Simulation summary

Q: What does SevenNet-0 (machine-learned potential) give for neutral platinum on the copper site (site 1 of 2) in intermetallic FePtCu2 in I-4m2 (32 atoms per supercell, pure elements as reference)?
A: The ΔE_f is -0.31 eV.

Task: estimate the MACE-MPA-0 (machine-learned potential) result for intermetallic Ta2Co3Au2 in R-3m.
Answer: atomic volume 15.2 Å3/atom